DFT results

With r2SCAN meta-GGA, we obtain for beta-zinc pyrovanadate a splitting of the top two valence bands of 0.28 eV.
With r2SCAN+rVV10, we obtain for C6H10O6 in C2, #5 a splitting of the top two valence bands of 0.11 eV.
With r2SCAN+rVV10, we obtain for Rb2TiIBr5 in I4mm, #107 a splitting of the top two valence bands of 0.00 eV.
Calculations on C9H14Cl3HgN in Ama2, #40 with r2SCAN+rVV10 yield a splitting of the top two valence bands of 0.12 eV.
With r2SCAN meta-GGA, we obtain for Li2Sr4Al2Ta2ON8 in P21/c a splitting of the top two valence bands of 0.09 eV.
With r2SCAN meta-GGA, we obtain for Na2TlInO4 in P2/m, #10 a splitting of the top two valence bands of 0.00 eV.
With r2SCAN+rVV10, we obtain for Ba2P7Cl in P21/m a splitting of the top two valence bands of 0.05 eV.
Calculations on CsRbCdGe in Amm2, #38 with r2SCAN meta-GGA yield a splitting of the top two valence bands of 0.53 eV.
With r2SCAN meta-GGA, we obtain for LaNiBi in F-43m, #216 a splitting of the top two valence bands of 0.00 eV.
Calculations on Cs2TeI2Cl4 in I4/mmm, #139 with r2SCAN+rVV10 yield a splitting of the top two valence bands of 0.76 eV.
With r2SCAN meta-GGA, we obtain for Ba2Ca(BO3)2 in R-3m, #166 a splitting of the top two valence bands of 0.12 eV.
With r2SCAN meta-GGA, we obtain for AgBiOF2 in Cmcm, #63 a splitting of the top two valence bands of 0.44 eV.
With r2SCAN+rVV10, we obtain for InGa4Sb5 in R3m, #160 a splitting of the top two valence bands of 0.00 eV.
Calculations on RbNa2Ge2Br7 in Imm2, #44 with r2SCAN+rVV10 yield a splitting of the top two valence bands of 0.49 eV.
Calculations on K3Ir(CN)6 in Pbcn, #60 with r2SCAN meta-GGA yield a splitting of the top two valence bands of 0.00 eV.
With r2SCAN+rVV10, we obtain for Y4OsBr4 in C2/c, #15 a splitting of the top two valence bands of 0.01 eV.
With r2SCAN+rVV10, we obtain for Sm3CBr5 in P-1, #2 a splitting of the top two valence bands of 1.40 eV.
With r2SCAN meta-GGA, we obtain for CrW2TeO12 in P1 a splitting of the top two valence bands of 0.04 eV.
Calculations on Pb(NH3)2Cl2 in C2/m, #12 with r2SCAN+rVV10 yield a splitting of the top two valence bands of 1.43 eV.
With r2SCAN+rVV10, we obtain for C14H15N3O4S in P-1, #2 a splitting of the top two valence bands of 0.06 eV.
With r2SCAN meta-GGA, we obtain for zinc diarsenide (ZnAs2) in P21/c, #14 a splitting of the top two valence bands of 0.00 eV.
Calculations on AgMg2NpO6 in R3, #146 with r2SCAN meta-GGA yield a splitting of the top two valence bands of 0.00 eV.
Calculations on TlIn2GaF6 in R-3, #148 with r2SCAN meta-GGA yield a splitting of the top two valence bands of 0.73 eV.
Calculations on Ba3Pr2UAs6 in C2/m, #12 with r2SCAN+rVV10 yield a splitting of the top two valence bands of 0.12 eV.
Calculations on potassium dichloroiodate (KICl2) in P21/c, #14 with r2SCAN+rVV10 yield a splitting of the top two valence bands of 0.00 eV.
Calculations on Ba2AlSbS5 in Pnma, #62 with r2SCAN+rVV10 yield a splitting of the top two valence bands of 0.00 eV.
With r2SCAN meta-GGA, we obtain for K2CuRhCl6 in Fm-3m a splitting of the top two valence bands of 0.00 eV.
Calculations on Sr2HgSbAs in Cmc21 with r2SCAN+rVV10 yield a splitting of the top two valence bands of 0.00 eV.
Calculations on Rb2ZnGeCl6 in R-3, #148 with r2SCAN+rVV10 yield a splitting of the top two valence bands of 1.37 eV.
Calculations on Ag2SiTe2Se in Cmc21, #36 with r2SCAN+rVV10 yield a splitting of the top two valence bands of 0.20 eV.
With r2SCAN meta-GGA, we obtain for Sr5ZrTi4O15 in R-3m, #166 a splitting of the top two valence bands of 0.01 eV.
With r2SCAN+rVV10, we obtain for C7H10NO5P in P-1 a splitting of the top two valence bands of 0.13 eV.